orthorhombic SnGe11 (Pmm2), neutral germanium vacancy (V_Ge) (site 2 of 7), 24-atom cell, Ge-rich growth conditions / PET-MAD-S 1.6 (machine-learned potential) / defect formation enthalpy ΔHf: 2.0 eV
tetragonal Ta4GaB (P4/mcc), (110)-oriented surface, 8.5-Å-thick slab / DFT-PBEsol (remark: doubtful) / average DOS within approximately ±0.2 eV of the Fermi level: 0.718 states/eV per atom
tetragonal AgBO2 (I-42d) / SevenNet-l3i5 (machine-learned potential) / Voigt–Reuss–Hill shear modulus: 75.77 GPa / Young's modulus (Voigt–Reuss–Hill average): 202.6 GPa / C11: 327.7 GPa / C12: 138.4 GPa / C13: 166.3 GPa / C33: 269.7 GPa
rhombohedral ordered In0.4Al0.6P0.8Sb0.2 (R3m), (11-20)-oriented surface, 8.2-Å-thick slab / sX-LDA / E_vac − E_CBM: 4.2 eV